Q: What does PW91 give for Ga on the Fe site in a sheet of FeI$_2$ (8.33% Ga-doped, at an in-plane biaxial strain of +0.5%) (remark: not the ground state)?
A: The electronic density of states near the Fermi level (within about 0.4 eV) is 0.900 states/eV per atom, the spin polarization near the Fermi level is -92.03 %, the cell spin magnetic moment is 43.1 Bohr magnetons and the maximum local spin moment is 3.275 Bohr magnetons.

Task: estimate the PET-MAD-S 1.6 (machine-learned potential) result for Zn$_3$F$_2$Br$_4$ (I4/mmm).
Answer: volume per atom 24.2 Å3/atom

Q: What does PET-OMat-S (machine-learned potential) give for a neutral missing Mo atom in MoTaSe$_4$ (P$\bar{6}$m2) (in-plane strain: -0.75% biaxial, plane: (0001), cell size: 24 atoms, μ$_i$ = μ$_i$(pure element)) (remark: doubtful: it includes the strain energy of another functional's geometry)?
A: The E$_f$ is 4.79 eV.

Task: estimate the PBEsol result for NbTaC$_2$ (P$\bar{6}$m2).
Answer: single-crystal elastic constant C13 147.0 GPa, single-crystal elastic constant C33 745.5 GPa, single-crystal elastic constant C44 67.18 GPa, Hill-averaged Poisson ratio 0.316, polycrystalline longitudinal sound velocity 6.540 km/s and polycrystalline transverse sound velocity 3.393 km/s

Task: estimate the PBE result for a film with its surfaces parallel to the (111) planes of Cs$_2$GeCl$_6$ (approximately 11 Å thick, with Li on the outermost Cs sites).
Answer: VBM depth below vacuum 7.71 eV

Q: What does HSE06@PBE give for Ga$_3$InPAs$_3$ (Pm)?
A: The calculated energy band gap is 1.08 eV.

Q: What does PBE give for a neutral missing Hf atom (site 1 of 3) in Nb$_2$ZrHf$_3$N$_6$ (P3m1) (36-atom supercell)?
A: The electronic density of states near the Fermi level (within about 0.4 eV) is 0.314 states/eV per atom.

Task: estimate the MACE-MPA-0 (machine-learned potential) result for In on the Ge site (site 2 of 3) in SnGe$_3$ (P$\bar{3}$m1) (1-in-24 replacement).
Answer: ΔE$_{sub}$ 0.55 eV